Calculated properties

Within r2SCAN, CoAg3 (Pmm2) is found to have a magnetic moment of 0.48 μB/atom.
lacunar spinel GaMo4Se8 was studied in PBE (remark: doubtful: the smearing may have much effect on the result), where its magnetic moment equals 0.09 μB/atom.
Within PBE+U, Li2MnGaF7 (Imma) is found to have a magnetic moment of 0.00 μB/atom.
VTi2HfO8 (Pm) (ε = +2.4% along [100], all other strain components zero) was studied in LDA, where its magnetic moment equals 0.08 μB/atom.